DFT results

compound; symmetry; system; method; remark; result
amorphous multicomponent oxide with In, Ga and Zn cations in a mole ratio of 1:1:2; -; "O atom (bonded to 1 In, 1 Ga and 1 Zn; 2.98 Å from the defect) at interstitial H (charge -1; as a hydroxyl; nearest metals Ga at 2.3 Å, Ga at 2.4 Å, In at 2.8 Å, In at 2.8 Å and Zn at 2.9 Å)"; HSE06 on r2SCAN geometries; "such values missed their lab check; a learned potential made the glass; it may ionize in a larger cell; metals trap two of the electrons, and in HSE06 such forms are almost never as stable as charge +1; includes a lasting rearrangement of the glass; the sign means little, as η is near 1"; nuclear quadrupole coupling constant C_Q of ¹⁷O 4.74 MHz
amorphous Ga2O3; -; "H atom (neighbours Ga at 1.70 Å (which has 4 O), Ga at 1.71 Å (2 O); nearest O at 2.37 and 2.58 Å) at an O vacancy holding one H (charge 0; as H on metal; the missing O was bonded to 3 Ga; nearest metals Ga at 1.9 Å, Ga at 2.2 Å, Ga at 2.3 Å, Ga at 3.0 Å and Ga at 3.5 Å)"; HSE06 on r2SCAN geometries; "a learned potential made the glass; this form is never the stable one in HSE06"; s-projected atomic spin population (PAW sphere) 0.024 electrons
zinc-blende InP; F-43m; Zr migration by the interstitial mechanism, path: the lowest for long-range travel, charge +4; DFT-PBEsol; -; E_mig 2.31 eV
the transition state in the aqueous cleavage of the Al-N bond of Al(NH2)2(NH3)-NHAl(NH2)2(NH3) (a cluster model of AlN) by acid hydrolysis with H3O⁺; -; "3 further explicit waters, etchant at 1 mol/L, hydrolysis; at this point: Al-N breaks"; ωB97M-V/SMD//B3LYP-D4; -; "Al(central)–N(leaving) Wiberg index 0.12; intrinsic atomic orbital (IAO) charge on the Al center 1.44 e; leaving N atom charge (IAO) -1.05 e"
α-quartz SiO2(0001) with 9.7 geminal silanols per nm²; -; "C atom (in a molecule with no bond to the surface; bonded to 3 H and C) of intact adsorbed acetic acid, coverage 0.70 per nm²"; HSE06 ΔSCF on r2SCAN+rVV10 geometries; its lab check passed, but had no case like this; BE(C 1s) relative to E_vac of the surface prior to adsorption (single-line experimental calibration) 291.73 eV
a-In-Ga-O (cation ratio In:Ga = 1:5); -; O atom (bonded to 3 Ga at 1.86 to 2.09 Å), defect-free quenched configuration #3; r2SCAN with semicore states; "such values missed their lab check; a learned potential made the glass"; nuclear quadrupole coupling constant C_Q of ¹⁷O 3.69 MHz
gas-phase dissociative ionization e⁻ + GaMe3(thf) → GaMe2(thf)⁺ + CH3 + 2 e⁻; -; thf: tetrahydrofuran; r2SCAN-D4//ωB97X-D3(BJ); not checked against measurements; thermodynamic threshold (T = 0 K) 7.81 eV
rutile (TiO2); -; V_Ti, net magnetization 1 μB (q = -3), 0 μB (q = -4); DFT-HSE06; "one charge is never the lowest (negative U); an unsure charge correction; depends on the cell's size; such energies were too low in their lab check"; classical (Franck-Condon) emission energy for radiative electron capture at charge -3 1.51 eV
amorphous multicomponent oxide with In, Ga and Zn cations in a mole ratio of 1:1:4; -; "In atom (with a share of the trapped electrons; neighbours O at 2.14, 2.22, 2.23 and 2.26 Å; nearest metal Zn at 2.63 Å; 4.28 Å from the defect) at interstitial H (charge -1; as a hydroxyl; nearest metals Zn at 2.3 Å, Zn at 2.7 Å, Zn at 2.7 Å, Ga at 2.8 Å and In at 2.8 Å)"; DFT-r2SCAN; "not checked against measurements; a learned potential made the glass; metals trap two of the electrons, and in HSE06 such forms are almost never as stable as charge +1; includes a lasting rearrangement of the glass; without the cell's charged background, about 0.2 eV higher per unit of positive charge; with the core hole its sign may differ"; "In 1s binding energy shift in the initial-state approximation, relative to the In mean in the pristine film 0.16 eV; initial-state In 1s core-level binding energy shift relative to the same atom in the defect-free structure 0.23 eV"
dissociation of adsorbed Si2Cl6 into adsorbed SiCl2SiCl3 and adsorbed Cl on the Si-terminated (011) surface of PtSi (b < a < c setting) precovered with 15.8 Si per nm²; -; in-plane cell area 1.58 nm²; rev-vdW-DF2; "the search may have missed a lower arrangement of the layer; DFT didn't follow the whole path"; "Si-Cl separation at the saddle point for the dissociating bond 2.16 Å; imaginary frequency of the transition state (magnitude, rigid slab) 45 cm-1; net Bader charge on the adsorbate in the activated complex -0.39 e; ZPE correction to Ea,fwd -0.02 eV"
Ge(100)-p(2×2) (clean, buckled dimers); -; C atom (bonded to H, 2 C and Pt) of intact adsorbed Pt(MeCp)Me3, surface coverage 0.78 nm⁻²; r2SCAN ΔSCF on r2SCAN+rVV10 geometries; "not checked against measurements; partly dissociated, with a bond stretched by over 18%; at best metastable, as a reacted form is lower; less sure, as electrons probably drifted into a level that the hole pulls down"; "core-level C 1s binding-energy shift (relative to C bonded to H, 2 C and Pt in gaseous Pt(MeCp)Me3, 1.42, 1.43 and 2.33 Å from its heavy neighbours) -0.88 eV; final-state (screening) part of the C 1s shift (relative to C bonded to H, 2 C and Pt in gaseous Pt(MeCp)Me3, 1.42, 1.43 and 2.33 Å from its heavy neighbours) -1.63 eV"
aqueous cleavage of the Sn-O bond of Sn(CH3)(OH)2-OSn(OH)2CH3 (a cluster model of a tin-oxo resist) by H2PO4⁻; -; 3 additional explicit waters, etchant concentration 1 mol/L, via initial coordination of the entering group to the metal; PBE0-D3(BJ)/SMD//B3LYP-D4; "this method missed its lab check; the change with temperature is unreliable; rough, as its top isn't a saddle; the metal has fewer neighbors than in many solids, so may react far more easily than its film; the metal may hold too few waters; ωB97M-V's barriers on metals are below measured ones; forms with a further bridge, which can be much lower, were left out"; "log10 of the Eyring rate constant per bond (s⁻¹) at 80 °C and 1 M etchant 9.1; log10 of the Eyring rate constant per bond (s⁻¹) at 160 °C and 1 M etchant 9.7"
gas-phase dissociative ionization e⁻ + VHEt3 → VHEt2⁺ (rearranged) + C2H5 + 2 e⁻; -; -; r2SCAN-D4//ωB97X-D3(BJ); "not checked against measurements; a ground state's spin is unsure"; thermodynamic threshold (T = 0 K) 8.53 eV
single Zr adatom at a type-A step edge (square microfacet) of Ru(0001); -; -; transition-state theory on r2SCAN+rVV10 with PBEsol's prefactor; "this method missed its lab check on barriers; the slab's magnetism may be an artefact; the prefactor is assumed, and may be tenfold off"; "push-out rate per path for descending the step at 25 °C 1.8e+06 s⁻¹; push-out rate per path for descending the step at 100 °C 3.1e+07 s⁻¹; push-out rate per path for descending the step at 250 °C 7.7e+08 s⁻¹; push-out rate per path for descending the step at 400 °C 4.6e+09 s⁻¹"
rock salt AlN with In on 8.33% of the cation sites and Gd on 8.33% of the cation sites; -; stress-free, one quasi-random Al40In4Gd4N48 cell; HSE06 on r2SCAN+rVV10 geometries; "this method missed its lab check; 4f levels left out"; computed band gap (counting any defect levels) 3.86 eV
a Si dangling bond (backed by three O) near the interface of nitrided SiO2 on Si0.75Ge0.25(110) strained to Si; -; 6.1 Å into the amorphous SiO2 from interface 1, total charge +1, reaction: Si-H + H on an anion → bare Si + H2; HSE06 + transition-state theory with a kT/h prefactor; "one path at one site in one model; this method missed its lab check"; "order of magnitude, log10(k/s⁻¹), of the forward rate with zero-point vibrational energy correction at 125 °C 7.4; order of magnitude, log10(k/s⁻¹), of the forward rate with zero-point vibrational energy correction at 400 °C 9.9; log10 of the ZPE-corrected reverse rate constant in s⁻¹ at 125 °C 10.9; log10 of the ZPE-corrected reverse rate constant in s⁻¹ at 400 °C 11.9"
Al3Zr; I4/mmm; freestanding 1.08 nm (001) film, D0_23 structure, 7-layer slab, both surfaces Al-terminated, cut plane 2.14 Å above the next mixed Al/Zr layer; PBEsol + non-self-consistent spin-orbit coupling on rescaled r2SCAN geometries; -; g(EF), electronic density of states per atom at the Fermi level 0.513 states/(eV atom)
boron-doped amorphous silica (4 B per 15 Si, Si30B8O72 supercell); -; reaction Si-O + NH3 → Si-NH2 + H-O of one molecule with one Si-O bond, one typical bond, r = 1.61 Å, θ(Si–O–Si) = 148°, nearest neighbors of attacked Si: 4 O, of leaving O: 2 Si; transition-state theory on r2SCAN+rVV10; "not checked against measurements; the glass is a bond-switching model; may be several orders of magnitude too high; no tunnelling or back reaction"; "log10 of the rate constant in s⁻¹ from the pre-reaction complex at 25 °C -21.4; decadic logarithm of the rate in s⁻¹, normalised per bond, with the dissolved molecules in equilibrium with 1 bar of gas at 25 °C -21.4"
near-interface N_O in an a-Al2O3/a-InGa3Zn2O8 stack; -; d = 6.3 Å from interface 1 into a-InGa3Zn2O8, first shell 1 Ga / 2 In / 1 Zn; DFT-HSE06; "one site in one model; a metastable level; the glass itself may hold the carrier; not converged with the cell's size; this method missed its lab check; includes rebonding"; "unrelaxed trap level (0 → +1, initial-state geometry) above the valence band top of amorphous InGa3Zn2O8 0.25 eV; ionic relaxation energy in charge state +1 after a vertical transition from charge state 0 2.09 eV; ΔQ (+1/0) 20.8 amu^½ Å"
C; Fd-3m; Zn on C's site, charge 0, spin 1, about C2v symmetry, nucleus: C with 4 C at 1.53 to 1.55 Å, 2.34 Å from the atom with the most spin, mean of 6 alike; DD-PBE0 on HSE06 geometries; -; "A_iso(¹³C) 12.9 MHz; dipolar part of the ¹³C hyperfine interaction, (A∥ − A_iso)/2 2.64 MHz; Voronoi spin population of the atom 0.038 electrons"
the reaction CH3O* → CH3* + O* on Mo/Si-terminated tetragonal MoSi2(110); -; -; rev-vdW-DF2; this method missed its lab check; activation barrier relative to the adsorbed reactant 1.21 eV
vtms adsorbed on Al/Cu-terminated θ-CuAl2(101); -; vtms: vinyltrimethylsilane, SiC5H12; detailed balance with unit sticking on optB88-vdW//rev-vdW-DF2; the same calculation in rev-vdW-DF2 missed its lab check on binding energies; "log₁₀ of the desorption rate coefficient in s⁻¹ at 200 °C 8.0; log₁₀ of the desorption rate coefficient in s⁻¹ at 300 °C 9.7; log₁₀ of the desorption rate coefficient in s⁻¹ at 400 °C 10.9"
amorphous multicomponent oxide with In, Ga and Zn cations in a mole ratio of 1:2:1; -; O atom (neighbours Ga at 1.82 Å (which has 4 O), Ga at 1.95 Å (5 O), Ga at 1.98 Å (5 O)), pristine structure from quench run 8, 1 eV line broadening, absolute energy scale set by the measured peak of ZnO; LAK with a full core hole on r2SCAN geometries; "not checked against measurements; a learned potential made the glass"; "maximum cross-section σ_max of the 1st of 3 O K-edge absorption peaks 1.03 Mb; σ_peak (O K-edge, 2nd of 3 peaks) 0.81 Mb; σ_abs at the 3rd of 3 O K-edge peaks 0.37 Mb"
gas-phase dissociative ionization e⁻ + LaCp2(SH) → LaCp(SH) + Cp⁺ + 2 e⁻; -; -; PBE0-D3(BJ)//ωB97X-D3(BJ); not checked against measurements; thermodynamic threshold (T = 0 K) 12.57 eV